{"formula": "cubic K4CuPu3O12", "sg": "#229", "xc": "r2SCAN meta-GGA", "formation energy [eV per atom]": -2.32}
{"formula": "monoclinic Tl3AgPu2Se6", "sg": "#12", "xc": "r²SCAN+rVV10 shifted to the HSE06 gap", "static refractive index n(0)": 3.77, "electronic contribution to the dielectric constant": 14.2, "refractive index n (λ = 589 nm)": 2.90, "zero-frequency electronic birefringence Δn(0)": 0.472, "birefringence at a wavelength of 589 nm": 0.523, "threshold energy for direct absorption of 1 per micrometer [eV]": 0.68}
{"formula": "monoclinic K4Cu8Te11", "sg": "#12", "xc": "r²SCAN+rVV10", "N(EF) with SOC [per eV per atom]": 0.10}
{"formula": "tetragonal Ti2OsPtSb2", "sg": "#122", "xc": "r2SCAN meta-GGA", "minimum Os–Sb interatomic distance [Å]": 2.65, "minimum Ti–Os interatomic distance [Å]": 2.65, "minimum Pt–Sb interatomic distance [Å]": 2.69}
{"formula": "SrPd2Ag4", "sg": "I4/mmm", "xc": "r2SCAN meta-GGA", "reflectivity for light of wavelength 450 nm [%]": 49, "reflectivity for light of wavelength 550 nm [%]": 57, "reflectivity for light of wavelength 633 nm [%]": 62, "reflectivity for light of wavelength 650 nm [%]": 64}
{"formula": "orthorhombic LiTiO2", "sg": "#70", "xc": "r²SCAN+U", "mean Bader atomic volume of lithium [Å^3]": 2.8, "mean Bader atomic volume of titanium [Å^3]": 7.9, "mean Bader atomic volume of oxygen [Å^3]": 12.9}
{"formula": "tetragonal FeCu2Zn", "sg": "#99", "xc": "r2SCAN meta-GGA", "EFG Vzz (Fe) [×10²¹ V/m²]": 5.67, "iron electric field gradient (EFG) asymmetry parameter": 0.00, "EFG Vzz (Zn) [×10²¹ V/m²]": -1.89, "zinc electric field gradient (EFG) asymmetry parameter": 0.00, "absolute value of eQV_zz/h at the zinc nucleus [MHz]": 5.57, "highest Zn NQR frequency [MHz]": 1.67}
{"formula": "orthorhombic RbCaTiF6", "sg": "#74", "xc": "r²SCAN+U", "volume [A^3/atom]": 16.0}